## Mn2NiS2Se (P3m1)
PBEsol results
remark: doubtful
magnetic moment per atom: 1.23 Bohr magnetons per atom

## VNbO4 (I41md), ferromagnetic configuration
PBE results
magnetic moment per atom: 0.33 Bohr magnetons per atom